HISS predicts that rhombohedral InBi2Se4 [R-3m] has a calculated electronic band gap of 0.0 eV. GW (G0W0 from PBEsol) gives rhombohedral CsNaO8BrCl [R3m] a calculated electronic band gap of 7.5 eV. MACE-MPA-0 (machine-learned potential) gives orthorhombic Ca3LuNP2 [Immm] a bulk modulus K of 64 GPa. DFT (PBEsol) predicts that orthorhombic Mg2FeO4 [Cmmm] (120° magnetic spiral) has a mean nearest-neighbour distance of 1.945 Å. r2SCAN meta-GGA gives tetragonal AgAlGeS4 [I-4] a C13 of 37.90 GPa, a C33 of 58.55 GPa, a C44 of 26.92 GPa, a median of the optical transition energies of 6.458 eV, a Hill-averaged Poisson ratio of 0.303 and a speed of sound (longitudinal, polycrystalline) of 4.343 km/s. r2SCAN meta-GGA gives moganite (silica) (+3% strain applied along the [100] axis) (remark: doubtful) a hole eff. mass (directional harmonic avg.) of 3.772 mₑ. r2SCAN meta-GGA predicts that hexagonal Ti4AlSnC2 [P-6m2] has a mean atomic volume of 14 Å³ per atom. PET-OMAD-S (machine-learned potential) gives monoclinic ZrTa3C4 [C2/m] (-0.8% strain applied along the [100] axis) a strain energy E_s of 0.695 meV/atom and a tension-positive uniaxial stress of -2.471 GPa. PET-MAD-S 1.6 (machine-learned potential) predicts that monoclinic Mg2CdAuZn4 [Pm] has a lowest ω_opt(Γ) (< 0 if imaginary) of 48.06 cm⁻¹. r²SCAN+SOC predicts that tetragonal Pt8Zr [I4/mmm] has a DOS within ~0.2 eV of E_F of 0.881 states/eV per atom. PET-OMAD-S (machine-learned potential) predicts that orthorhombic NbPdSi [Pnma] (biaxial ε_∥ = +2.4%, (010) plane) has a strain energy E_s of 9.639 meV/atom and an average in-plane normal stress (+ tensile, − compressive) of 5.152 GPa. DFT (PBEsol) predicts that tetragonal SrEu4Ag5 [P4/mmm] (lattice parameters set to SrCa4Ag5 values) has a net spin moment of 2.8 μ_B/atom.